Computed values

| Compound | Space group | Case | Theory | Shortest Co–Se bond length, q = +2 [Å] | Shortest Co–Se bond length, q = +1 [Å] | Shortest Co–Se bond length, q = 0 [Å] | Shortest Co–Se bond length, q = -2 [Å] |
|---|---|---|---|---|---|---|---|
| monoclinic As2Se3 | P21/c | interstitial Co | hybrid DFT (HSE06) | 2.57 | 2.52 | 2.32 | 2.36 |